Calculated properties

* amorphous SiO2 with 4.1 OH per nm², FC6H4NH2 adsorbed, 1.45 nm² cell: transition-state theory on ωB97M-V//r2SCAN+rVV10 (remark: not checked against measurements; one patch of a glass that a learned potential made; the slab has a lower form) activation energy for molecular desorption from the Arrhenius equation at 250 °C 1.06 eV, base-10 logarithm of the rate constant for desorption of the intact molecule in s⁻¹ at 150 °C 5.7, base-10 logarithm of the rate constant for desorption of the intact molecule in s⁻¹ at 250 °C 8.1, base-10 logarithm of the rate constant for desorption of the intact molecule in s⁻¹ at 350 °C 9.8, base-10 logarithm of the rate constant for desorption of the intact molecule in s⁻¹ at 450 °C 10.9
* amorphous Si3N4 with 4.3 NH2 and 4.3 NH per nm², MoO2Br2 adsorbed, 1.16 nm² cell: transition-state theory on r2SCAN+rVV10 (remark: not checked against measurements; one patch of a glass that a learned potential made; the slab has a lower form) activation energy for molecular desorption from the Arrhenius equation at 250 °C 1.39 eV, log10 of the pre-exponential for desorption of the adsorbed molecule without reaction, in s⁻¹, at 250 °C 18.0, base-10 logarithm of the rate constant for desorption of the intact molecule in s⁻¹ at 150 °C 1.4, base-10 logarithm of the rate constant for desorption of the intact molecule in s⁻¹ at 250 °C 4.6, base-10 logarithm of the rate constant for desorption of the intact molecule in s⁻¹ at 350 °C 6.8, base-10 logarithm of the rate constant for desorption of the intact molecule in s⁻¹ at 450 °C 8.3